First-principles data

Crystal, Case, Functional, Remark, Result
Zn on Si's site near the interface of amorphous SiO2 on amorphous InGaZnO4, "1.0 Å into the amorphous SiO2 from interface 1, at a site bonded to 4 O", DFT (r2SCAN), one site in one model; a metastable level in HSE06; not converged with the cell's size; the same calculation in HSE06 missed its lab check, "E(0/-1) − EV, with EV of amorphous InGaZnO4 0.22 eV; E(-1/-2) − EV, with EV of amorphous InGaZnO4 0.54 eV"
"p(2×1)-O/W(110) (0.5 ML, threefold hollow)", "surface W atom (bonded to O and 10 W, and to N of the adsorbate; 1.0 Å below the adsorbate-free surface's top heavy atom) beside the adsorbed product of the step SiH3(NiPr2) → SiH3* + NiPr2*, adsorbed at a surface density of 0.88 × 10¹⁴ per cm²", PBEsol ΔSCF on r2SCAN+rVV10 geometries, "its lab check passed, but had no case like this; the product may have lower forms", W 4f7/2 core-level binding energy relative to EF (calibrated against one experimental peak) 31.69 eV; W 4f7/2 binding energy shift relative to the substrate peak 0.30 eV